Simulation summary

r2SCAN meta-GGA gives C on Si's site at the 30° Shockley partial in Si (Fd-3m) (Burgers vector 1/6⟨112⟩, line along ⟨110⟩, glide plane (111), core structure: glide set, with its core atoms paired along the line, one defect per 15.4 Å of line) (remark: this method missed its lab check) a binding energy to the dislocation (positive = attractive) at a Fermi level 0.14 eV above the VBM of 0.64 eV and a binding energy to the dislocation (positive = attractive) at a Fermi level 0.73 eV above the VBM of 0.64 eV.